Calculated properties

Calculations on a free-standing (-101) film of 8 cation layers cut from monoclinic (P21/c) HfO2 (with 3 NH3 taken up on each face per 35 Å² cell) with one-shot HSE06 on r²SCAN+rVV10 orbitals and geometries (remark: not checked against measurements; some molecules are loosely bound and turn easily; sensitive to the arrangement of H; the k-mesh can miss a band edge) yield an electron affinity measured from the bulk E_C to the mean of the two surface vacuum levels of -0.30 eV.